formula; system; functional; remark; adsorption energy relative to the isolated gas-phase atom (positive = exothermic) [eV]
one adsorbed tantalum atom on a dimerized Si(100)-(2×1) surface whose dimer atoms each carry a single hydrogen atom; incl. any reaction with the surface; DFT-PBEsol; "the same calculation in r2SCAN+rVV10 missed its lab check; it reacts with the surface, and a lower structure may well be missing"; 5.91
single Cu adatom on TiN(111), with a full layer of O in the places of the next N, and H on one O in three; prior to any reaction with the substrate; RPBE; "the same calculation in r2SCAN+rVV10 missed its lab check; the intact adatom is only metastable; an idealized termination"; 0.39
Al self-adatom on Al(111); prior to any reaction with the substrate; DFT-PBEsol; the same calculation in r2SCAN+rVV10 missed its lab check; 2.97
a single Cu adatom on α-cristobalite SiO2(101) with 4.9 F per nm²; unreacted with the surface; HSE06+D3(BJ)//r2SCAN+rVV10; the same calculation in r2SCAN+rVV10 missed its lab check; 0.22
a single Al adatom on bare α-Al2O3(0001); unreacted with the surface; rev-vdW-DF2; the same calculation in r2SCAN+rVV10 missed its lab check; 2.62
a single Mo adatom on W(110); unreacted with the surface; RPBE; the same calculation in r2SCAN+rVV10 missed its lab check; 5.05